Calculations on CdSnSe2 (P4mm) with rev-vdW-DF2 (remark: doubtful) yield a density of 5.933 g/cm³. Calculations on In2Ga2NAs3 (R3m) with r2SCAN yield a density of 5.688 g/cm³, a mean distance to the nearest neighbour of 2.356 Å, a lattice constant a of 3.961 Å, a lattice constant c of 39.17 Å and a mean distance from the N site to its 4 nearest neighbours of 2.305 Å. With PBEsol, we obtain for PtIrSi (F-43m) a density of 15.51 g/cm³, a mean distance to the nearest neighbour of 2.436 Å, a lattice constant a of 5.625 Å and a mean distance from the Ir site to its 4 nearest neighbours of 2.436 Å. Calculations on In3NTe3 (P-62m) with PBEsol yield a density of 6.862 g/cm³, a mean distance to the nearest neighbour of 2.485 Å, a lattice constant a of 7.232 Å, a lattice constant c of 3.960 Å and a mean distance from the In site to its first shell of neighbours of 2.115 Å. With PBE, we obtain for V3Cu3Sn2 (P-6m2) a density of 7.870 g/cm³, a mean distance to the nearest neighbour of 2.575 Å, a lattice constant a of 5.577 Å, a lattice constant c of 4.551 Å and a mean distance from the V site to its 12 nearest neighbours of 2.777 Å. Calculations on Te (Pm-3m) with PBEsol yield a density of 6.770 g/cm³, a mean distance to the nearest neighbour of 3.151 Å, a lattice constant a of 3.151 Å and a shortest distance from Te to another atom of 3.151 Å. In the lab, Te (hexagonal-rhombohedral, metallic, P3121) shows a density of 6.24 g/cm³. Calculations on VSeS (P-6m2) with PBE+D3(BJ) yield a density of 5.017 g/cm³, a mean distance to the nearest neighbour of 2.396 Å, a lattice constant a of 3.211 Å, a lattice constant c of 24.02 Å and a mean distance from the V site to its 6 nearest neighbours of 2.409 Å. Calculations on Y5InN6 (P2/m) with PBEsol yield a density of 6.341 g/cm³, a mean distance to the nearest neighbour of 2.392 Å, a lattice constant a of 5.917 Å, a lattice constant b of 3.419 Å, a lattice constant c of 8.328 Å and a β of the conventional cell of 90.59 °. With rev-vdW-DF2, we obtain for InB2N3 (C2/m) a density of 4.775 g/cm³, a mean distance to the nearest neighbour of 1.565 Å, a lattice constant a of 13.30 Å, a lattice constant b of 2.670 Å, a lattice constant c of 7.705 Å and a β of the conventional cell of 114.9 °. Calculations on cubic Ti2C ((001) in-plane biaxial strain of -2%) with PBE yield a density of 4.530 g/cm³, a mean distance to the nearest neighbour of 2.090 Å, a shortest distance from Ti to its first shell of neighbours of 2.090 Å, a longest distance from Ti to its first shell of neighbours of 2.120 Å and a strain normal to the (001) plane of 2.160 %. Calculations on Ir2Cu3Al3 (C2/m) with r2SCAN yield a density of 10.40 g/cm³, a mean distance to the nearest neighbour of 2.469 Å, a lattice constant a of 8.780 Å, a lattice constant b of 4.034 Å, a β of the conventional cell of 111.0 ° and a mean distance from the Ir site to its 14 nearest neighbours of 2.764 Å. With PBE, we obtain for AgCuPtSn (F-43m) a density of 11.98 g/cm³, a mean distance to the nearest neighbour of 2.795 Å, a lattice constant a of 6.455 Å and a mean distance from the Pt site to its 8 nearest neighbours of 2.795 Å.